First-principles data

[MN12-L] TaYSrBaO6 [No. 82] (remark: doubtful): hole mass (harmonic mean over directions) = 3.011 m_e
[HISS] BaCo2F6 [P-31m] (remark: doubtful): hole mass (harmonic mean over directions) = 7.376 m_e
[TASK] Ca2MgSbBi [No. 36]: hole mass (harmonic mean over directions) = 0.276 m_e
[TASK] ordered Hf0.25Zr0.25Ti0.5S2 [No. 12], free-standing 2D crystal, number of layers: 1: hole mass (harmonic mean over directions) = 0.241 m_e